Calculated properties

G0W0@ωB97X-D3(BJ)//ωB97X-D3(BJ) gives gaseous La(iPrCp)2 (name: bis(isopropylcyclopentadienyl)lanthanum) (remark: not checked against measurements) a vertical ionization energy from occupied level 19 (counted from the HOMO, degenerate levels as one) of 21.8 eV, a vertical ionization energy from occupied level 20 (counted from the HOMO, degenerate levels as one) of 23.3 eV, a vertical ionization energy from occupied level 21 (counted from the HOMO, degenerate levels as one) of 24.0 eV, a vertical ionization energy from occupied level 22 (counted from the HOMO, degenerate levels as one) of 24.3 eV, a vertical ionization energy from occupied level 23 (counted from the HOMO, degenerate levels as one) of 24.8 eV and a vertical ionization energy from occupied level 24 (counted from the HOMO, degenerate levels as one) of 24.9 eV.
HSE06 on r2SCAN geometries predicts that a Ga atom (with a share of the trapped electrons; neighbours O at 1.89, 1.91 and 2.04 Å; nearest metal In at 2.59 Å; 2.1 Å from the defect) at an O vacancy (charge 0; the missing O was bonded to 3 In and 1 Ga; nearest metals In at 1.7 Å, Ga at 2.1 Å, In at 2.3 Å, In at 2.4 Å and Ga at 3.0 Å) in amorphous indium-gallium oxide (1:2 In:Ga) (remark: such values missed their lab check; a learned potential made the glass; the sign means little, as η is near 1) has a ⁷¹Ga QCC (C_Q) of -23.8 MHz and an asymmetry η_Q of the quadrupole coupling tensor of 0.93.
LAK on r2SCAN geometries gives an In atom (bonded to 6 O; to 5 O without the defect; 2.53 Å from the defect) at an O vacancy holding two H (charge +2; as one H on metal and a hydroxyl; the missing O was bonded to 3 In and 1 Zn; nearest metals In at 2.1 Å, In at 2.1 Å, In at 2.6 Å, Zn at 2.9 Å and In at 3.2 Å) in amorphous In-Zn oxide (In:Zn = 2:1) (remark: such values missed their lab check, which had only other elements; a learned potential made the glass; the sign means little, as η is near 1) a C_Q (e²qQ/h) of ¹¹⁵In of -211 MHz.
HSE gives Zr on Hf's site next to a vacancy of O in monoclinic HfO2 (space group P21/c) (charge +1, spin 1/2, on the O site with 3 Hf at a mean 2.08 Å, about C1 symmetry, nucleus: Hf with 6 O at 2.03 to 2.16 Å, 4.1 Å from the atom with the most spin) (remark: the isotropic part lacks core polarization) an isotropic hyperfine coupling constant of ¹⁷⁷Hf of 91.8 MHz and a ¹⁷⁷Hf anisotropic hyperfine parameter b (A∥ = a + 2b) of 8.12 MHz.
HSE gives interstitial O near the interface of amorphous Al2O3 on amorphous InGa3Zn2O8 (6.9 Å into the amorphous InGa3Zn2O8 from interface 2, bonded to 2 O at charge +2, bonded to 1 Ga + 2 In at charge -2) (remark: one site in one model; the defect moves or rebonds away from this site; its depth differs with its charge) a net spin magnetic moment in charge state -1 of 1 μ_B, a d(O–Ga), shortest bond of the O atom, q = -1 of 1.861 angstrom, an IAO atomic charge of O for the defect in charge state -1 of -0.79 e and a Hirshfeld spin population of the most spin-polarized atom, O, charge state -1 of 0.61 μ_B.
HSE06 on r2SCAN geometries gives a Ga atom (with a share of the trapped electrons; neighbours O at 1.89, 1.90 and 1.91 Å; nearest metal In at 2.66 Å; 1.63 Å from the defect) at an O vacancy holding one H (charge -1; as H on metal; the missing O was bonded to 1 In, 1 Ga and 2 Zn; nearest metals In at 1.6 Å, Ga at 1.6 Å, Zn at 2.5 Å, Ga at 2.9 Å and Zn at 2.9 Å) in amorphous mixed oxide of indium, gallium and zinc in the atomic proportions 1:1:2 (remark: such values missed their lab check; a learned potential made the glass; metals trap two of the electrons, and in HSE06 such forms are almost never as stable as charge +1) a ⁷¹Ga QCC (C_Q) of -14.3 MHz and an asymmetry η_Q of the quadrupole coupling tensor of 0.70.
LAK on r2SCAN geometries gives a metal with a share of the trapped electrons at an O vacancy holding one H (charge -1; with two electrons trapped on metals) in amorphous mixed oxide of indium, gallium and zinc in the atomic proportions 1:2:1 (remark: such values missed their lab check, which had only other elements; a learned potential made the glass; some sites may ionize in a larger cell; some sites aren't minima in HSE06; some sites include a lasting rearrangement of the glass; most sites are probably less stable than at charge +1) a mean absolute ¹¹⁵In NQCC (C_Q) for the 3 sites with 5 O in the first coordination shell of 157 MHz.
HSE06 on r2SCAN geometries predicts that a Zn atom (bonded to 4 O; 3.35 Å from the defect) at an O vacancy holding two H (charge 0; as two H on metals; the missing O was bonded to 2 Ga and 1 Zn; nearest metals Ga at 1.8 Å, Zn at 2.0 Å, Ga at 2.8 Å, Zn at 3.2 Å and Zn at 3.3 Å) in amorphous gallium-zinc oxide (1:5 Ga:Zn) (remark: such values missed their lab check; a learned potential made the glass; includes a lasting rearrangement of the glass) has an electric quadrupole interaction constant C_Q(⁶⁷Zn) of -19.8 MHz.
r²SCAN predicts that a carbon atom occupying a nitrogen lattice site complexed with a boron atom occupying a silicon lattice site in disilicon dinitride oxide (space group Cmc21, orthorhombic) (charge 0, atom: B with 1 O at 1.51 Å, 2 N at 1.56 to 1.57 Å and 1 C at 1.62 Å, part of the defect) has a ground-state Bader charge of B of 2.24 e.
HSE predicts that an oxygen interstitial complexed with a phosphorus atom occupying a silicon lattice site in alpha-quartz silica (overall spin moment 0 μB when the defect charge is +1, 1 μB when it is 0, metastable arrangement when it is 0) (remark: a lower electronic state was found; such values missed their lab check) has a relaxation energy in charge state +1, from the equilibrium geometry of charge state 0 of 3.65 eV.
transition-state theory with Eckart tunneling on ωB97M-V//ωB97X-D3(BJ) predicts that the gas-phase reaction SiH2I2 + CH3SH → SiH2ISCH3 + HI (remark: this method missed its lab check on rates; part of the path wasn't followed, so the barrier may be higher) has a log10 of the reaction efficiency k/k_coll at 100 °C in the high-pressure limit of -15.3, a log10 of the reaction efficiency k/k_coll at 200 °C in the high-pressure limit of -13.2, a log10 of the reaction efficiency k/k_coll at 300 °C in the high-pressure limit of -11.8 and a log10 of the reaction efficiency k/k_coll at 400 °C in the high-pressure limit of -10.7.
harmonic transition-state theory on rev-vdW-DF2 gives dissociation of adsorbed SiH3Cl into SiH3* and Cl* on Si-terminated TaSi2(10-12) bearing 7.9 CH3 per nm² (lateral cell area: 1.53 nm²) (remark: this method missed its lab check on clean surfaces' barriers; the surface itself rearranges; an adsorbed state may be short-lived; it may split as it lands; the layer has a lower arrangement that the search missed; the barrier may be far too high, as the path may not begin at the reactant's lowest pose; the saddle has no imaginary mode on a rigid slab; further bonds break past the saddle) a log10 k_fwd (s⁻¹) at 200 °C of 3.1, a log10 k_fwd (s⁻¹) at 300 °C of 4.7 and a log10 k_fwd (s⁻¹) at 400 °C of 5.9.
r2SCAN-D4/SMD//B3LYP-D4 gives In–N bond scission in InCl2(H2O)-NH2, a molecular model of InN, via acidic hydrolysis with H3O⁺ in water (hydrolysis in 1 M etchant with 3 extra explicit solvent waters) (remark: this method missed its lab check; includes the metal's uptake of water; the metal may hold too few waters) a G(product complex) − G(separated reactants) at 25 °C of -24.4 kJ mol⁻¹.
HSE gives Hf on Al's site next to Sc on Al's site in wurtzite AlN (space group P63mc) (charge 0, spin 1/2, about C1 symmetry, nucleus: N with 2 Al at 1.83 to 1.85 Å, 1 Hf at 2.02 Å and 1 Sc at 2.07 Å, 2.07 Å from the atom with the most spin) a ¹⁴N A-tensor eigenvalue of smallest magnitude of -1.56 MHz, a nitrogen-14 hyperfine interaction tensor eigenvalue with the middle absolute value of -1.74 MHz, a principal ¹⁴N hyperfine coupling constant of largest magnitude of 3.74 MHz and a core-polarization correction to the ¹⁴N Fermi-contact hyperfine coupling of -0.70 MHz.
HSE gives a scandium atom occupying a hafnium lattice site complexed with a fluorine atom occupying an oxygen lattice site in ordered Hf0.5Zr0.5O2 (space group Pc, monoclinic) (ferroelectric orthorhombic phase with alternating (001) planes of Hf and Zr, q = +1, S = 1/2, at the O site neighboring 2 Hf and 1 Zr at 2.11 Å on average, near-C1 symmetry) (remark: a lower, rearranged state exists) a total spin-up minus spin-down population of the F atoms of 0.00 electrons, a total spin-up minus spin-down population of the Hf atoms of -0.01 electrons, a total spin-up minus spin-down population of the O atoms of 1.04 electrons, a total spin-up minus spin-down population of the Sc atoms of -0.01 electrons and a total spin-up minus spin-down population of the Zr atoms of -0.03 electrons.
RPBE gives Mn at the (21-31) twin boundary in hcp Ru (1 solute atom per 0.93 nm²) (remark: only its sign in r2SCAN was checked against measurements) a ΔW_sep per solute atom (Rice-Wang), solute at the most stable site of either fracture surface, negative for embrittlement of -0.51 eV.
r2SCAN on HSE06 geometries gives the hydrogen interstitial complexed with a scandium atom occupying a zirconium lattice site in monoclinic zirconia (space group P21/c, monoclinic) (charge +1, spin 1/2, about C1 symmetry, nucleus: O with 3 Zr at 2.06 to 2.15 Å, 2.74 Å from the atom with the most spin) (remark: a lower, rearranged state exists) an eQV_zz/h at the ¹⁷O nucleus of 0.93 MHz and an integrated spin magnetization in the atom's Voronoi volume of 0.058 electrons.
r²SCAN predicts that an O atom (bonded to 3 Ga at 1.89 to 1.94 Å) in amorphous gallium-zinc oxide (5:1 Ga:Zn) (quenched, defect-free, sample ID 7) (remark: such values missed their lab check; a learned potential made the glass) has a ¹⁷O quadrupole coupling constant (C_Q) of 6.94 MHz and an asymmetry η_Q of the quadrupole coupling tensor of 0.12.
rev-vdW-DF2 gives the reaction Al(CH3CH(CH2)CH3)3Cl* + RuCl(CO)3* → Al(CH3CH(CH2)CH3)2Cl* + Ru(CH3CH(CH2)CH3)Cl(CO)3* on Al/Ru-terminated RuAl(110) (remark: this method puts whole depositions too far uphill; a ligand is bound by another atom than usual) a ΔE_r (each adsorbed species calculated separately) of -1.08 eV.
r2SCAN+rVV10 gives Pt_S defect in a free-standing 1T-HfS2 monolayer a preferred charge state when the Fermi level lies at the middle of the band gap of 0.00 e.
dielectric-dependent r2SCAN hybrid on r2SCAN geometries predicts that Si-site Ru at a perfect (undissociated) screw dislocation in silicon (space group Fd-3m, cubic) (Burgers vector 1/2⟨110⟩, line along ⟨110⟩, core structure: glide set, reconstructed with a double period, one defect per 15.4 Å of line) (remark: the same calculation in r2SCAN missed its lab check) has a binding energy to the dislocation in charge state 0 (positive = attractive) of 0.18 eV.
r²SCAN gives a freestanding nanowire (growth direction [111], diameter 0.96 nm) of OsAl (space group Pm-3m, cubic) (28 atoms/cell, cell formula Al14Os14) (remark: magnetic here, unlike the bulk, perhaps spuriously; functionals differ widely on its moments) a largest local magnetic moment on any atom of 0.64 μ_B, a minimum atomic magnetic moment m_min (negative when opposite to the largest moment) of -0.01 μ_B and a signed sum of atomic magnetic moments in the 28-atom cell of 3.17 μ_B.
GGA-PBEsol gives molybdenum disilicide (space group P6222, hexagonal) (C40 structure, uniaxial tension along [10-10], all other stress components relaxed) (remark: the same calculation in r2SCAN missed its lab check; treated as a metal, though r2SCAN gives it a small gap) an ideal strength in tension (first peak of the true stress vs. strain curve) of 25.1 GPa.
r²SCAN predicts that Si on N's site with added H near the interface of Si3N4 on the polar faces of GaN (d = 3.9 Å into GaN, interface 1: Ga-polar GaN(0001)/Si3N4) (remark: one site in one model; includes a wider rearrangement of the stack; its depth differs with its charge; not checked against measurements) has a binding energy of H relative to an interstitial H 4.9 Å into the GaN, E_F at the VBM of GaN (positive = bound) of -0.79 eV, a H binding energy, interstitial reference 4.9 Å into the GaN (positive = bound), E_F at the GaN midgap of -0.35 eV and a binding energy (bound if positive) versus interstitial H at a depth of 4.9 Å in GaN, Fermi energy at the CBM of GaN of 0.59 eV.
HSE gives a Ga vacancy near the interface of pseudomorphic Al0.25Ga0.75N on GaN(0001) (1.6 Å into the GaN from interface 2, the N face, (000-1), of GaN against Al0.25Ga0.75N, at a site bonded to 4 N) (remark: one site in one model) a net spin magnetic moment in charge state -3 of 0.00 μ_B and a d(N–N), shortest across the vacancy in the -3 charge state of 3.50 angstrom.
B3LYP-D4/C-PCM predicts that the aqueous cleavage of the Si-N bond of Si(OSi(OH)3)(OH)2-NHSiH3 (a cluster model of nitride with silica on it) by H2PO4⁻ (3 additional explicit H₂O, etchant at 1 mol L⁻¹, associative reaction path) (remark: this method missed its lab check; ωB97M-V's Si-N barriers are far below those from measured etch rates) has a Gibbs free energy increase at 25 °C between the two points that define the ωB97M-V barrier of 44.5 kJ mol⁻¹.
DD-r2SCAN gives a vacancy on the sulfur sublattice complexed with an aluminum atom occupying a zinc lattice site in zincblende zinc sulfide (space group F-43m, cubic) (most stable geometry for each charge state) (remark: not checked against measurements) a ΔV_rel (q = -1, E_F = E_V) of -18.1 Å3, a relaxation volume (charge state -1, electron reservoir at the CBM) of -28.0 Å3, a (dE_f/dε_∥)_min over orientations, (001) biaxial strain, tension positive, q = -1, E_F = E_VBM of 18 meV/%, a largest (most positive) strain derivative of the formation energy among defect orientations, (001) biaxial tension, charge state -1, Fermi level at the valence band maximum of 181 meV/%, a strain derivative of the defect formation energy for uniaxial stress along [110] (tensile strain positive), charge state -1, E_F at the VBM, minimum over defect orientations of -15 meV/% and a maximum strain derivative of the defect formation energy over orientations, uniaxial tension along [110], charge state -1, Fermi level at the VBM of 97 meV/%.
r2SCAN+rVV10 gives the ligand transfer F* + SiCl(CH3)3 → Cl* + SiF(CH3)3, which hands Cl to a top Hf atom (originally bonded to 6 F) on amorphous-phase HfF4 (A = 1.39 nm² per surface cell) (remark: not checked against measurements; one site of one small amorphous model) an adsorption energy before reaction (negative if bound) of -0.85 eV, an overall reaction energy, separated reactants to separated products of -0.21 eV, an energy of the adsorbed products relative to the separated reactants, before desorption of -1.20 eV and a product desorption energy of 0.99 eV.
a mean-field microkinetic model on RPBE//rev-vdW-DF2 (worse than guessing on published processes) gives AB-type thermal ALD of HfSi (A = HfCl4, B = Si2H6) on Si-terminated HfSi(210) (lattice constants b < c < a) (doses: 10 Pa for 2 s then 100 Pa for 10 s, with 5 s purges) (remark: this model missed its lab check; no growth of HfSi; that may be false, as this functional puts deposition too far uphill) a net GPC (Hf, 100 °C) of 0.00 atoms/nm², a net GPC (Si, 100 °C) of 0.00 atoms/nm², a net GPC (Hf, 200 °C) of 0.00 atoms/nm², a net GPC (Si, 200 °C) of 0.00 atoms/nm², a net GPC (Hf, 300 °C) of 0.00 atoms/nm² and a net GPC (Si, 300 °C) of 0.00 atoms/nm².
r2SCAN-D4/SMD//B3LYP-D4 with 12 explicit outer waters predicts that the aqueous equilibrium [Ru(C2H8N2)(H2O)4]²⁺ + C2H8N2 ⇌ [Ru(C2H8N2)2(H2O)2]²⁺ + 2 H2O (ligand, in any protonation state: ethylenediamine) (remark: the same calculation in ωB97M-V/SMD missed its lab check; the method's mean absolute error on like measurements is 2.9 log units; a structure keeps a stray imaginary mode) has a log₁₀ K_bind (25 °C) of 18.5.
r2SCAN-D4/SMD//B3LYP-D4 predicts that aqueous Al-O scission with H2O2 as the etching species (no O-O cleavage, Al(OH)2(H2O)-OAl(OH)2(H2O) cluster for Al2O3) (plus 3 explicit H2O, etchant conc. 1 M, route beginning with attachment of the incoming group to the metal) (remark: this method missed its lab check; the change with temperature is unreliable; the metal has fewer neighbors than in many solids, so may react far more easily than its film; the metal may hold too few waters; ωB97M-V's barriers on metals are below measured ones; forms with a further bridge, which can be much lower, were left out) has a log10 of the pseudo-first-order Eyring rate constant per bond in s⁻¹ at 80 °C and 1 mol/L etchant of 6.1.
PBE0-D3(BJ)/SMD//B3LYP-D4 gives Ge-Ge scission by NH2O⁻(aq) (Ge model cluster: GeH2(OH)-GeH3) (3 additional explicit H₂O, etchant at 1 mol L⁻¹, associative reaction path) (remark: this method missed its lab check; the change with temperature is unreliable; ωB97M-V's barriers for Ge and SiGe are far above those from measured etch rates) a log10 of the pseudo-first-order Eyring rate constant per bond in s⁻¹ at 80 °C and 1 mol/L etchant of 0.1.